a mean-field microkinetic model on optB88-vdW//rev-vdW-DF2 (worse than guessing on published processes) predicts that Mo-on-Mo(110) thermal ALD (MoO₂(acac)2 → N₂H₄) (doses: 10 Pa for 2 s then 100 Pa for 10 s, with 5 s purges, acac: acetylacetonate) (remark: this model missed its lab check; the model has no sink for the precursor's carbon, so any that stays limits growth; saturation is unsure, as dense layers rebuild the surface; no growth of Mo, with solid MoN favoured; that may be false, as this functional puts deposition too far uphill) has a net Mo growth per cycle at 400 °C of 0.00 atoms/nm².